Computed values

compound, space group, system, functional, result
Co2FeRh, "I-4m2, #119", -, BLYP, net magnetic moment 1.44 μB per atom
Ag6PSbTe6, "R3m, #160", -, r2SCAN, volume 28.8 Å³ per atom
Au2Fe4Pd, "Cmmm, #65", -, MS-B86bl, net magnetic moment 1.67 μB per atom
C4H6O2, "Fdd2, #43", under an applied pressure of 2 GPa, HSE06+D3, mean electron effective mass 1.53 electron masses